SrAg2MgF6 (#14), hole carriers by HSE06 + spin-orbit coupling (remark: The holes are so heavy that they may hop rather than move in bands, which the calculation assumes) → Seebeck coefficient S at T = 600 K and doping concentration 1e+18 cm⁻³ 829 μV K⁻¹, Seebeck coefficient S at T = 600 K and doping concentration 1e+19 cm⁻³ 631 μV K⁻¹, Seebeck coefficient S at T = 600 K and doping concentration 1e+20 cm⁻³ 432 μV K⁻¹, Seebeck coefficient S at T = 600 K and doping concentration 1e+21 cm⁻³ 232 μV K⁻¹